amorphous SiO$_2$ with 4.1 OH groups/nm², C atom (in C12H33HfN4; bonded to 3 H and C; C-C 1.52 Å) of reacted Hf(NEtMe)4 (turned into C12H33HfN4 (with H from the slab, on O)), coverage 0.69 × 10¹⁴ cm⁻² by PBEsol ΔSCF on r2SCAN+rVV10 geometries (remark: not checked against measurements; one small patch, and a learned potential made the glass; the surface is metastable, as it has a lower form; other products may be lower) => BE(C 1s) − BE(C 1s of C bonded to 3 H and one C in Hf(NEtMe)4 gas) 0.02 eV